Computed values

Te substituting for Se in LiCuGa2Se4 (I-42m) (2.78% Te) was studied in HSE06, where its calculated maximum gap around the Fermi energy equals 1.519 eV and its calculated ε(lowest unoccupied) − ε(highest occupied) equals 1.519 eV.
A neutral Li interstitial in RbLuO2 (P63/mmc) (32-atom cell) was studied in vdW-DF-C09, where its calculated maximum gap around the Fermi energy equals 3.245 eV and its calculated ε(lowest unoccupied) − ε(highest occupied) equals 0.000 eV.
Within PBEsol, Pb_Ta in rhombohedral Ba2LaTaO6 (R-3) (site fraction 1/4) is found to have a calculated maximum gap around the Fermi energy of 2.659 eV and a calculated ε(lowest unoccupied) − ε(highest occupied) of 0.000 eV.
Within PBEsol, monoclinic Pb3Zn2S5 (Cm) is found to have a calculated maximum gap around the Fermi energy of 0.908 eV and a calculated ε(lowest unoccupied) − ε(highest occupied) of 0.908 eV.
rhombohedral Ba2AuO2Cl (R-3m) was studied in PBEsol, where its calculated maximum gap around the Fermi energy equals 2.238 eV and its calculated ε(lowest unoccupied) − ε(highest occupied) equals 2.238 eV.
Within DD-r2SCANH, triclinic Ga2Al2NP3 (P1) is found to have a calculated maximum gap around the Fermi energy of 1.290 eV and a calculated ε(lowest unoccupied) − ε(highest occupied) of 1.290 eV.
Within LDA, N_O (site 3 of 8) in triclinic Ti3SeO8 (P1) (site fraction 1/24) (remark: doubtful) is found to have a calculated maximum gap around the Fermi energy of 1.212 eV.
Within HSE06, Ge_B in rhombohedral KBO2 (R-3c) (site fraction 1/12) is found to have a calculated maximum gap around the Fermi energy of 2.470 eV, a calculated ε(lowest unoccupied) − ε(highest occupied) of 2.338 eV, a net magnetic moment of the simulation cell (spin only) of 1 Bohr magnetons and a largest single-site spin moment (m_max) of 0.181 Bohr magnetons.